DFT results

When Na4Zr2Ge3O12 (R-3c) is calculated with r²SCAN, the strongest infrared line wavenumber is 729 cm-1, the maximum IR mode intensity is 4894 km/mol, the total infrared intensity is 16808 km/mol and the highest infrared-active longitudinal optical mode frequency is 950 cm-1.